Simulation summary

Formula; System; Method; Remark; Result
amorphous ternary oxide containing indium and gallium in a mole ratio of 3 to 1; "O atom (bonded to 2 In and 1 Ga; 3.23 Å from the defect) at interstitial H (charge -1; as H on metal; nearest metals In at 1.8 Å, In at 1.9 Å, Ga at 2.8 Å, In at 3.1 Å and In at 3.4 Å)"; LAK on r2SCAN geometries; "such values missed their lab check; a learned potential made the glass; usually not the lowest form at this charge"; quadrupole coupling C_Q of ¹⁷O 4.55 MHz
amorphous In-Zn oxide (In:Zn = 2:1); O atom (bonded to 4 In at 2.16 to 2.36 Å), defect-free, quenched sample 6; r2SCAN with semicore states; "such values missed their lab check; a learned potential made the glass"; quadrupole coupling C_Q of ¹⁷O -2.07 MHz
amorphous ternary oxide containing indium and gallium in a mole ratio of 1 to 2; "O atom (bonded to 2 In and 2 Ga; 2.50 Å from the defect) at an O vacancy holding one H (charge -1; as H on metal; the missing O was bonded to 3 In and 1 Ga; nearest metals Ga at 1.8 Å, In at 2.2 Å, In at 2.4 Å, In at 2.7 Å and Ga at 2.8 Å)"; LAK on r2SCAN geometries; "such values missed their lab check; a learned potential made the glass; metals trap two of the electrons, and in HSE06 such forms are almost never as stable as charge +1; includes a lasting rearrangement of the glass"; quadrupole coupling C_Q of ¹⁷O 3.26 MHz
a-InGaZnO4 obtained at a quenching rate of 3 K ps⁻¹; "O atom (bonded to 1 In and 2 Ga; 3.45 Å from the defect) at interstitial H (charge +1; as a hydroxyl; nearest metals In at 2.6 Å, In at 2.6 Å, In at 2.6 Å, Zn at 2.7 Å and Zn at 3.0 Å)"; DFT (r2SCAN); "such values missed their lab check; a learned potential made the glass"; "quadrupole coupling C_Q of ¹⁷O 4.18 MHz; field-gradient asymmetry η 0.33"
am-Ga2O3; "O atom (bonded to 3 Ga; 3.11 Å from the defect) at interstitial H (charge +1; as a hydroxyl; nearest metals Ga at 2.3 Å, Ga at 2.3 Å, Ga at 2.5 Å, Ga at 2.5 Å and Ga at 3.1 Å)"; HSE06 on r2SCAN geometries; "such values missed their lab check; a learned potential made the glass"; quadrupole coupling C_Q of ¹⁷O 6.64 MHz
amorphous indium gallium zinc oxide with an atomic ratio of In:Ga:Zn = 10:1:1; "O atom (bonded to 3 In and 1 Zn; 3.96 Å from the defect) at an O vacancy (charge +2; the missing O was bonded to 4 In; nearest metals In at 2.1 Å, In at 2.2 Å, In at 2.5 Å, In at 2.7 Å and In at 3.0 Å)"; DFT (r2SCAN); "such values missed their lab check; a learned potential made the glass; includes a lasting rearrangement of the glass"; "quadrupole coupling C_Q of ¹⁷O -2.62 MHz; field-gradient asymmetry η 0.67"
amorphous indium gallium zinc oxide with an atomic ratio of In:Ga:Zn = 1:4:1; "O atom (bonded to 3 Ga and 1 Zn; to 2 Ga and 1 Zn without the defect; 2.92 Å from the defect) at an O vacancy (charge +2; the missing O was bonded to 3 Ga; nearest metals Ga at 2.4 Å, Ga at 2.8 Å, Ga at 2.9 Å, Ga at 3.2 Å and Ga at 3.3 Å)"; DFT (r2SCAN); "such values missed their lab check; a learned potential made the glass; includes a lasting rearrangement of the glass; the sign means little, as η is near 1"; "quadrupole coupling C_Q of ¹⁷O -2.54 MHz; field-gradient asymmetry η 0.95"
amorphous In-Zn oxide (In:Zn = 1:3); O atom (bonded to 4 Zn at 1.89 to 2.08 Å), defect-free, quenched sample 5; r2SCAN with semicore states; "such values missed their lab check; a learned potential made the glass"; quadrupole coupling C_Q of ¹⁷O 2.45 MHz
amorphous indium gallium zinc oxide with an atomic ratio of In:Ga:Zn = 2:1:1; "O atom (bonded to 2 In and 1 Ga; 3.73 Å from the defect) at interstitial H (charge -1; as a hydroxyl; nearest metals Ga at 2.2 Å, Zn at 2.3 Å, In at 2.4 Å, In at 3.0 Å and In at 3.0 Å)"; HSE06 on r2SCAN geometries; "such values missed their lab check; a learned potential made the glass; it may ionize in a larger cell; metals trap two of the electrons, and in HSE06 such forms are almost never as stable as charge +1"; quadrupole coupling C_Q of ¹⁷O 3.96 MHz
amorphous indium gallium zinc oxide with an atomic ratio of In:Ga:Zn = 3:1:1; O atom (bonded to 3 In at 2.08 to 2.26 Å), pristine structure from quench run 5; LAK on r2SCAN geometries; "such values missed their lab check; a learned potential made the glass"; quadrupole coupling C_Q of ¹⁷O -3.72 MHz
amorphous ternary oxide containing indium and gallium in a mole ratio of 1 to 5; "O atom (bonded to 3 Ga; 3.37 Å from the defect) at an O vacancy (charge 0; the missing O was bonded to 3 Ga; nearest metals Ga at 1.5 Å, Ga at 2.0 Å, Ga at 2.1 Å, In at 3.5 Å and Ga at 3.7 Å)"; DFT (r2SCAN); "such values missed their lab check; a learned potential made the glass"; "quadrupole coupling C_Q of ¹⁷O 6.20 MHz; field-gradient asymmetry η 0.53"
am-In2O3; "O atom (bonded to 3 In; 2.69 Å from the defect) at an O vacancy with one H 2.5 Å away (charge -1; as H on metal; the missing O was bonded to 3 In; the metals nearest to the vacant site are In at 1.7 Å, In at 2.0 Å, In at 2.5 Å, In at 3.3 Å and In at 4.0 Å)"; DFT (r2SCAN); "such values missed their lab check; a learned potential made the glass; it may ionize in a larger cell; metals trap two of the electrons, and in HSE06 such forms are almost never as stable as charge +1"; "quadrupole coupling C_Q of ¹⁷O 3.76 MHz; field-gradient asymmetry η 0.52"
amorphous Ga-Zn oxide (Ga:Zn = 5:1); "O atom (bonded to 2 Ga and 1 Zn; 2.72 Å from the defect) at interstitial H (charge -1; as a hydroxyl; nearest metals Ga at 2.4 Å, Ga at 2.5 Å, Ga at 2.6 Å, Ga at 3.1 Å and Ga at 3.2 Å)"; HSE06 on r2SCAN geometries; "such values missed their lab check; a learned potential made the glass; metals trap two of the electrons; includes a lasting rearrangement of the glass"; quadrupole coupling C_Q of ¹⁷O -5.47 MHz
amorphous indium gallium zinc oxide with an atomic ratio of In:Ga:Zn = 3:1:2; "O atom (bonded to 3 In and 1 Ga; 3.61 Å from the defect) at interstitial H (charge -1; as a hydroxyl; nearest metals In at 2.5 Å, In at 2.6 Å, Zn at 2.6 Å, Zn at 2.7 Å and Zn at 2.7 Å)"; LAK on r2SCAN geometries; "such values missed their lab check; a learned potential made the glass; metals trap two of the electrons, and in HSE06 such forms are almost never as stable as charge +1; includes a lasting rearrangement of the glass"; quadrupole coupling C_Q of ¹⁷O -2.05 MHz
amorphous ternary oxide containing indium and gallium in a mole ratio of 1 to 1; O atom (bonded to 2 In and 1 Ga at 1.86 to 2.19 Å), pristine structure from quench run 5; r2SCAN with semicore states; "such values missed their lab check; a learned potential made the glass; the sign means little, as η is near 1"; quadrupole coupling C_Q of ¹⁷O -4.07 MHz
amorphous indium gallium zinc oxide with an atomic ratio of In:Ga:Zn = 1:2:1; "O atom (bonded to 1 Ga and 2 Zn; 2.69 Å from the defect) at an O vacancy holding two H (charge 0; as two H on metals; the missing O was bonded to 1 In, 1 Ga and 1 Zn; nearest metals Zn at 1.8 Å, Ga at 2.1 Å, In at 2.6 Å, Ga at 3.1 Å and Ga at 3.2 Å)"; HSE06 on r2SCAN geometries; "such values missed their lab check; a learned potential made the glass"; quadrupole coupling C_Q of ¹⁷O 5.96 MHz
amorphous indium gallium zinc oxide with an atomic ratio of In:Ga:Zn = 1:3:6; "O atom (bonded to 2 In, 1 Ga and 1 Zn; 2.99 Å from the defect) at an O vacancy (charge 0; the missing O was bonded to 3 In and 1 Zn; nearest metals In at 2.0 Å, Zn at 2.4 Å, In at 2.5 Å, In at 2.5 Å and In at 3.0 Å)"; LAK on r2SCAN geometries; "such values missed their lab check; a learned potential made the glass; it may ionize in a larger cell"; quadrupole coupling C_Q of ¹⁷O 1.78 MHz
amorphous ternary oxide containing indium and zinc in a mole ratio of 1 to 5; "O atom (bonded to 1 In and 3 Zn; 3.60 Å from the defect) at interstitial H (charge -1; as H on metal; nearest metals Zn at 1.7 Å, Zn at 1.7 Å, Zn at 2.6 Å, In at 2.6 Å and In at 3.3 Å)"; LAK on r2SCAN geometries; "such values missed their lab check; a learned potential made the glass; usually not the lowest form at this charge"; quadrupole coupling C_Q of ¹⁷O 2.50 MHz
amorphous indium gallium zinc oxide with an atomic ratio of In:Ga:Zn = 5:1:3; "O atom (bonded to 2 In, 1 Ga and 1 Zn; 2.28 Å from the defect) at interstitial H (charge -1; as a hydroxyl; nearest metals Zn at 2.5 Å, Zn at 2.8 Å, In at 2.8 Å, In at 2.8 Å and Zn at 2.8 Å)"; LAK on r2SCAN geometries; "such values missed their lab check; a learned potential made the glass; it may ionize in a larger cell; metals trap two of the electrons, and in HSE06 such forms are almost never as stable as charge +1; includes a lasting rearrangement of the glass"; quadrupole coupling C_Q of ¹⁷O -1.47 MHz
amorphous ternary oxide containing gallium and zinc in a mole ratio of 1 to 5; "O atom (bonded to 4 Zn; to 3 Zn without the defect; 3.62 Å from the defect) at interstitial H (charge -1; as a hydroxyl; nearest metals Zn at 2.4 Å, Zn at 2.6 Å, Zn at 2.7 Å, Zn at 2.7 Å and Zn at 2.7 Å)"; DFT (r2SCAN); "such values missed their lab check; a learned potential made the glass; metals trap two of the electrons, and in HSE06 such forms are almost never as stable as charge +1; includes a lasting rearrangement of the glass"; "quadrupole coupling C_Q of ¹⁷O 1.63 MHz; field-gradient asymmetry η 0.61"
amorphous Ga-Zn oxide (Ga:Zn = 2:1); "O atom (bonded to 2 Ga; 3.47 Å from the defect) at an O vacancy (charge 0; the missing O was bonded to 2 Ga and 1 Zn; nearest metals Ga at 1.7 Å, Zn at 1.7 Å, Ga at 2.4 Å, Ga at 3.2 Å and Ga at 3.5 Å)"; DFT (r2SCAN); "such values missed their lab check; a learned potential made the glass"; "quadrupole coupling C_Q of ¹⁷O 4.49 MHz; field-gradient asymmetry η 0.81"
amorphous ternary oxide containing gallium and zinc in a mole ratio of 1 to 1; "O atom (bonded to 2 Ga and 2 Zn; 2.84 Å from the defect) at an O vacancy (charge 0; the missing O was bonded to 1 Ga and 2 Zn; nearest metals Ga at 1.5 Å, Zn at 1.6 Å, Zn at 1.8 Å, Zn at 2.9 Å and Zn at 3.8 Å)"; LAK on r2SCAN geometries; "such values missed their lab check; a learned potential made the glass"; quadrupole coupling C_Q of ¹⁷O 2.88 MHz
amorphous In-Ga-Zn oxide (In:Ga:Zn = 3:2:1); "O atom (bonded to 1 In, 1 Ga and 1 Zn; 2.72 Å from the defect) at an O vacancy (charge 0; the missing O was bonded to 1 In, 2 Ga and 1 Zn; nearest metals In at 1.6 Å, Ga at 1.6 Å, Ga at 2.7 Å, Zn at 3.1 Å and Ga at 3.2 Å)"; HSE06 on r2SCAN geometries; "such values missed their lab check; a learned potential made the glass; the structure isn't a minimum in HSE06"; quadrupole coupling C_Q of ¹⁷O 5.94 MHz
amorphous Ga-Zn oxide (Ga:Zn = 1:2); O atom (bonded to 1 Ga and 2 Zn at 1.80 to 1.95 Å), defect-free, quenched sample 7; r2SCAN with semicore states; "such values missed their lab check; a learned potential made the glass"; quadrupole coupling C_Q of ¹⁷O 4.97 MHz